Simulation summary

We ran rev-vdW-DF2//r²SCAN+rVV10 on the reaction Hf* + F* + Hhfac(g) → Hf(hfac)* + HF(g) at a top Hf atom (originally bonded to 6 F; already out on the surface, 6.3 Å from its lattice site) on F-covered monoclinic HfO2(-111), 18.3 F atoms/nm² (with surface reconstruction, 1.31 nm² surface cell) (remark: not checked against measurements; the surface has many rebuilt forms, and lower ones may exist; the surface is metastable, as it has a lower form) and found that its ΔE_uptake of the ligand is -0.07 eV.
We ran HSE06-D3(BJ)//r²SCAN+rVV10 on the reaction Ga* + F* + SiBr4(g) → GaBr* + SiFBr3(g) at the added Ga atom (originally bonded to 6 F) on GaF3(01-12) with a single GaF3 unit added (periodic surface cell, 2.01 nm² in area) (remark: not checked against measurements) and found that its ΔE_uptake of the ligand is -0.97 eV.
We ran rev-vdW-DF2//r²SCAN+rVV10 on the reaction CdCl* + F* + SiCl4(g) → CdCl2* + SiFCl3(g) at a top Cd atom (originally bonded to 7 F) on CdF2(111) surface (periodic surface cell, 1.50 nm² in area) (remark: not checked against measurements) and found that its ΔE_uptake of the ligand is -1.17 eV.
We ran r²SCAN+rVV10 on the reaction Pd* + Cl* + CH3OH(g) → Pd(OCH3)* + HCl(g) at a top Pd atom (originally bonded to 4 Cl) on α-PdCl2, (110) surface (periodic surface cell, 1.55 nm² in area) (remark: not checked against measurements) and found that its ΔE_uptake of the ligand is 0.57 eV.
We ran HSE06-D3(BJ)//r²SCAN+rVV10 on the reaction Zr* + DME(g) → Zr(DME)* (DME = 1,2-dimethoxyethane) at a top Zr atom (originally bonded to 6 F) on β-ZrF4 (100) facet (periodic surface cell, 1.54 nm² in area) (remark: not checked against measurements) and found that its ΔE_uptake of the ligand is -1.48 eV.
When the reaction Sc* + F* + HBr(g) → ScBr* + HF(g) at a top Sc atom (originally bonded to 6 F) on sixfold-coordinated site on ScF3(100) (periodic surface cell, 1.62 nm² in area) is calculated with ωB97M-V//r²SCAN+rVV10 (remark: not checked against measurements), the ΔE_uptake of the ligand is -0.09 eV.
When the reaction Al* + THF(g) → Al(THF)* at a top Al atom (originally bonded to 6 F) on α-AlF3(01-12) at its sixfold site (1.92 nm² cell) is calculated with rev-vdW-DF2//r²SCAN+rVV10 (remark: not checked against measurements; a state may be metastable), the ΔE_uptake of the ligand is -1.60 eV.
When the reaction Sn* + iPrOH(g) → Sn(OiPr)* + H* (on O) at a top Sn atom (originally bonded to 5 O) on bare (110) surface of rutile SnO2 (periodic surface cell, 1.29 nm² in area) is calculated with ωB97M-V//r²SCAN+rVV10 (remark: not checked against measurements; a state may be metastable; sensitive to the slab's thickness), the ΔE_uptake of the ligand is -2.27 eV.
When the reaction Ti* + Hacnac(g) → Ti(acnac)* + H* (on O) (acnac = 4-iminopent-2-en-2-olate) at a top Ti atom (originally bonded to 5 O) on bare anatase TiO2(101) (1.55 nm² cell) is calculated with r²SCAN+rVV10 (remark: not checked against measurements; a state may be metastable), the ΔE_uptake of the ligand is -1.44 eV.
We ran r²SCAN+rVV10 on the reaction Sn(CF3COO)2* + F* + CF3COOH(g) → Sn(CF3COO)3* + HF(g) at a top Sn atom (originally bonded to 6 F) on SnF4(001) surface (periodic surface cell, 1.65 nm² in area) (remark: not checked against measurements; a state may be metastable) and found that its ΔE_uptake of the ligand is 0.20 eV.
When the reaction Ag* + Cl* + HBr(g) → AgBr* + HCl(g) at a top Ag atom (originally bonded to 4 Cl) on AgCl(100) surface (periodic surface cell, 1.81 nm² in area) is calculated with rev-vdW-DF2//r²SCAN+rVV10 (remark: not checked against measurements; the whole slab distorted, so it may not be the real surface), the ΔE_uptake of the ligand is -0.29 eV.
We ran rev-vdW-DF2//r²SCAN+rVV10 on the reaction Sr(C2H5)* + F* + Zn(C2H5)2(g) → Sr(C2H5)2* + ZnF(C2H5)(g) at a top Sr atom (originally bonded to 7 F) on SrF2(111) (1.29 nm² cell) (remark: not checked against measurements) and found that its ΔE_uptake of the ligand is 2.00 eV.
We ran ωB97M-V//r²SCAN+rVV10 on the reaction Cu(PMe3)* + PMe3(g) → Cu(PMe3)2* at a top Cu atom (originally bonded to 3 I) on CuI(110) surface (periodic surface cell, 1.52 nm² in area) (remark: not checked against measurements; includes a rearrangement of the surface) and found that its ΔE_uptake of the ligand is -0.92 eV.
We ran HSE06-D3(BJ)//r²SCAN+rVV10 on the reaction Hf(NMe2)* + F* + Ga(NMe2)3(g) → Hf(NMe2)2* + GaF(NMe2)2(g) at a top Hf atom (originally bonded to 6 F) on amorphous HfOF2 (periodic surface cell, 1.39 nm² in area) (remark: not checked against measurements; one site of one small amorphous model) and found that its ΔE_uptake of the ligand is -0.09 eV.
We ran HSE06-D3(BJ)//r²SCAN+rVV10 on the reaction La(dmae)2* + Cl* + Hdmae(g) → La(dmae)3* + HCl(g) (dmae = 2-dimethylaminoethoxide) at a top La atom (originally bonded to 8 Cl) on LaCl3(10-10) surface (periodic surface cell, 1.96 nm² in area) (remark: not checked against measurements) and found that its ΔE_uptake of the ligand is 0.57 eV.
When the reaction Al(NMe3)* + NMe3(g) → Al(NMe3)2* at a top Al atom (originally bonded to 3 F and 3 O) on fluorinated α-Al2O3(0001), with 10.2 F per nm² (in a rebuilt form of the surface, 1.37 nm² cell) is calculated with RPBE//r²SCAN+rVV10 (remark: not checked against measurements; a state may be metastable; the surface has many rebuilt forms, and lower ones may exist), the ΔE_uptake of the ligand is 0.16 eV.